First-principles data

[DFT-r2SCAN] Ba2PtCu (R3m), (11-20) surface, 4.4 Å film: density of states within about 0.2 eV of the Fermi level = 0.876 states/eV per atom
[DFT-HSE06] ScZrIn, (100) surface slab, approx. thickness 8 Å, Ga instead of the outermost In: density of states within about 0.2 eV of the Fermi level = 0.774 states/eV per atom
[DFT-r2SCAN] Sr4SnP (P4/mmm), (101) surface, 4.4 Å film: density of states within about 0.2 eV of the Fermi level = 0.626 states/eV per atom
[r2SCAN+SOC] La3GeS2 (11-20) (P-3m1), 4.2-Å-thick slab (remark: doubtful): density of states within about 0.2 eV of the Fermi level = 0.470 states/eV per atom
[HSE03] La2NiGaSi2 (Imm2), (100) surface, 8.3 Å film: density of states within about 0.2 eV of the Fermi level = 0.471 states/eV per atom
[DFT-PBEsol] LaZnAs2, (100) surface slab, about 8 Å thick, orientation given in the ordered crystal's axes, with magnesium in place of the outermost zinc: density of states within about 0.2 eV of the Fermi level = 0.501 states/eV per atom
[rev-vdW-DF2] CaCu2Al (11-20) (R3m), 4.2-Å-thick slab: density of states within about 0.2 eV of the Fermi level = 0.824 states/eV per atom
[HSEsol+SOC] V5Ge (010) (Cmmm), 12.2-Å-thick slab: density of states within about 0.2 eV of the Fermi level = 0.597 states/eV per atom
[SG4] MgYSc2Zn4 (10-10) (R-3m), 6.8-Å-thick slab: density of states within about 0.2 eV of the Fermi level = 0.878 states/eV per atom
[DFT-HSE06] HfZr2CN2 (I4/mmm): density of states within about 0.2 eV of the Fermi level = 0.214 states/eV per atom
[DFT-HSE06] Hf5Ru4In (P4/mmm), (110) surface, 6.7 Å film: density of states within about 0.2 eV of the Fermi level = 0.573 states/eV per atom
[DFT-PBEsol] CaCo2BP (I4mm): density of states within about 0.2 eV of the Fermi level = 0.384 states/eV per atom, shear modulus (Hill average) = 81.79 GPa, Young's modulus (Hill average) = 192.0 GPa, elastic constant C11 = 280.8 GPa, elastic constant C12 = 84.94 GPa, elastic constant C13 = 54.54 GPa